Calculated properties

Compound, Functional, Remark, Rate per path of exchange with a surface atom (25 °C) [s⁻¹], Rate per path of exchange with a surface atom (100 °C) [s⁻¹], Rate per path of exchange with a surface atom (250 °C) [s⁻¹], Rate per path of exchange with a surface atom (400 °C) [s⁻¹]
a single Ta adatom on Cu(100) under 1.5% of biaxial compression, transition-state theory on RPBE with r2SCAN+rVV10's prefactor, "not checked against measurements; functionals disagree on its spin; the prefactor is assumed, and may be tenfold off", 860, 69000, 1e+07, 1.6e+08